Simulation summary

crystal & space group & case & functional & remark & result \\
\hline
La$_{5}$O$_{9}$Y & P3m1 & [0001], [1-100] shear strain component = +4.5% & PBE & doubtful & CBM effective mass 1.90 m0 \\
CuAu-ordered GaSb$_{0.5}$As$_{0.5}$ & P-4m2 & ε$_{biax}$ = +1.6% in the (100) plane & r²SCAN & - & E$_{strain}$ 5.146 meV per atom; mean in-plane stress (negative in compression) 2.013 GPa \\
GeSi3O8 & P2/m & - & GW (G0W0 from PBE) & - & calculated band gap 6.10 eV \\
O$_{6}$TeV$_{2}$ & P4$_{2}$/mnm & - & r²SCAN & - & magnetic moment 0.00 Bohr magnetons per atom \\
Al$_{2}$Ir & P4/mmm & +0.5% strain applied along the [110] axis & PBEsol & without LO-TO splitting & highest phonon wavenumber at q = 0 (without LO–TO splitting) 381 1/cm \\
Bi$_{2}$SeTe$_{2}$ & - & freestanding sheet & HSE06 & - & IP 5.77 eV \\
ordered Mg$_{0.5}$Zn$_{0.5}$SiN$_{2}$ & Pc & +1.2% strain applied along the [010] axis & PBEsol & - & volume 10.6 Å^3/atom \\
N$_{6}$Sc$_{5}$Y & P2/m & - & SevenNet-l3i5+D3(BJ) (machine-learned potential) & - & bulk modulus K 198 GPa \\
ordered Sn$_{0.5}$Ge$_{0.5}$ & Pmma & [100], [010] shear strain component = +2.25% & PBE & without LO-TO splitting & highest phonon wavenumber at q = 0 (without LO–TO splitting) 219 1/cm \\
ordered Ga$_{0.25}$In$_{0.75}$Sb & Amm2 & - & PBEsol & - & calculated band gap 0.00 eV \\
ordered CuGa$_{0.5}$Al$_{0.5}$O$_{2}$ & P-3m1 & - & PBE & - & CBM effective mass 0.56 m0 \\
GeSi5N8 & Pm & -1.5% uniaxial strain along [010] & PBE & doubtful & CBM effective mass 0.77 m0 \\